Calculated properties

HSE06@PBE gives GaP (P63/mmc) a calculated Eg of 1.23 eV. Measurements on GaP (sphalerite, F-43m) find a band gap of 2.24 eV (298 K).
GW (G₀W₀@PBE) gives K2ClI (P4/mmm, No. 123) (with the lattice vectors of Tl2ClI) a calculated Eg of 6.57 eV.
HSEsol predicts that a two-dimensional (2D) nanosheet of titanium trifluoride (-2% equibiaxial in-plane strain) has a calculated Eg of 2.84 eV.
LDA gives a two-dimensional (2D) nanosheet of SnPtSe4 (+1% equibiaxial in-plane strain) a calculated Eg of 0.81 eV.